Computed values

Compound; Symmetry; System; Theory; Average DOS within approximately ±0.2 eV of the Fermi level [states/eV per atom]
orthorhombic TaSi3C3Sn; #25; using the GeSi3C3Sn cell parameters; PBE; 0.227